Within DFT (PBEsol), InAlTe3 in P21/m is found to have a m_h* (harmonic average over directions) of 0.504 m_e, a Hill-averaged shear modulus G_H of 6.77 GPa, a Hill Young's modulus E_H of 17.60 GPa, a Voigt-Reuss-Hill Poisson ratio ν_VRH of 0.299 and a polycrystalline longitudinal sound velocity of 2.159 km s⁻¹.